DFT results

PdInF6 (P-1, triclinic), T = 300 K by r2SCAN → upper cut-off frequency enclosing 50% of the integrated spectral thermal conductivity κ(ω) for 100 nm grains 62 1/cm, upper cut-off frequency enclosing 90% of the integrated spectral thermal conductivity κ(ω) for 100 nm grains 143 1/cm
wurtz-stannite Ag2CdSiS4 by r2SCAN with spin–orbit coupling → intrinsic carrier concentration at 900 K 3.7e+15 cm^-3
γ-sodium ferrite by r2SCAN+U and HSE06 → largest thickness-shear coupling k² 0.0 %, largest thin-film piezoelectric coefficient e31,f 0.02 C/m², largest energy harvesting figure of merit e31,f²/ε 0.01 GPa
YInF6 (Fm-3m, cubic), electrons as charge carriers by r2SCAN with spin–orbit coupling → peak τ-scaled power factor σS²/τ at 300 K 3.4 ×10¹⁰ W/(m K² s), peak τ-scaled power factor σS²/τ at 600 K 9.2 ×10¹⁰ W/(m K² s), peak τ-scaled power factor σS²/τ at 900 K 16 ×10¹⁰ W/(m K² s)
NaGdGeO4 (Pnma, orthorhombic), T = 300 K by r2SCAN → upper cut-off frequency enclosing 50% of the integrated spectral thermal conductivity κ(ω) for 100 nm grains 65 1/cm, upper cut-off frequency enclosing 90% of the integrated spectral thermal conductivity κ(ω) for 100 nm grains 169 1/cm
NiGaF6 (R-3, rhombohedral) by r2SCAN+U → Ni-projected mean phonon frequency 292 1/cm, Ga-projected mean phonon frequency 247 1/cm, F-projected mean phonon frequency 322 1/cm
Ga4AlSb5 (R3m) by r2SCAN+rVV10 and r2SCAN → C11 108 GPa, C12 33.6 GPa, C13 27.3 GPa, C33 114 GPa, C44 30.3 GPa, C14 -9.1 GPa
Zr3Te (I-4, tetragonal) by r2SCAN → phonon contribution to the Helmholtz free energy (T = 50 K) 26 meV/atom, phonon contribution to the Helmholtz free energy (T = 100 K) 22 meV/atom, phonon contribution to the Helmholtz free energy (T = 200 K) 1 meV/atom, phonon contribution to the Helmholtz free energy (T = 298 K) -31 meV/atom, phonon contribution to the Helmholtz free energy (T = 600 K) -174 meV/atom, phonon contribution to the Helmholtz free energy (T = 1000 K) -423 meV/atom
BiO(IO3) (Pca21) by r2SCAN and r2SCAN+rVV10 → max. EO coefficient rij 8.05 pm/V, (n³r)_max 105 pm/V, largest n³r divided by the dielectric constant along the field 3.07 pm/V
CaNi5 (P6/mmm, hexagonal), 2p core orbital of calcium, reference: calcium, in space group 225 by r2SCAN → binding energy with respect to EF 344.43 eV, core-level shift -1.77 eV, initial-state core-level shift -2.55 eV, final-state contribution to the core-level shift 0.78 eV
BiGaTe (Cm, monoclinic) by r2SCAN+rVV10 and r2SCAN → C46 -4.6 GPa
MgFeF4 (Cmmm, orthorhombic) by r2SCAN+U → root-mean-square displacement of Mg along one axis at 298 K 0.085 Å, root-mean-square displacement of Fe along one axis at 298 K 0.081 Å, root-mean-square displacement of F along one axis at 298 K 0.106 Å
SbF5 (C2/c), electrons by r2SCAN with spin–orbit coupling → peak τ-scaled power factor σS²/τ at 300 K 3.8 ×10¹⁰ W/(m K² s), peak τ-scaled power factor σS²/τ at 600 K 10 ×10¹⁰ W/(m K² s), peak τ-scaled power factor σS²/τ at 900 K 18 ×10¹⁰ W/(m K² s)
Cu2CdGeSe4 (copper cadmium germanium selenide) (Pc, monoclinic), electrons as charge carriers by HSE06 with spin–orbit coupling → Seebeck coefficient α for a doping density of 1e+18/cm³ at 300 K -212 μV/K, Seebeck coefficient α for a doping density of 1e+19/cm³ at 300 K -72 μV/K, Seebeck coefficient α for a doping density of 1e+20/cm³ at 300 K -31 μV/K
RhPTe (Pbca, orthorhombic) by r2SCAN → Rh rms displacement from equilibrium along a, ⟨u_a²⟩^(1/2), at 298 K 0.056 Å, rms vibrational amplitude of Rh in the b direction at 298 K 0.057 Å, rms displacement of Rh along c at 298 K 0.058 Å, P rms displacement from equilibrium along a, ⟨u_a²⟩^(1/2), at 298 K 0.063 Å, rms vibrational amplitude of P in the b direction at 298 K 0.064 Å, rms displacement of P along c at 298 K 0.064 Å
B2CS (I-42d, tetragonal) by r2SCAN → electron–LO-phonon coupling constant αe 0.163, electron polaron binding energy 19 meV, electron effective mass including polaronic renormalisation 0.39 mₑ, Fröhlich electron-phonon coupling parameter for holes 0.161, E_bind of the hole polaron 19 meV, hole-polaron mass m_pol 0.40 mₑ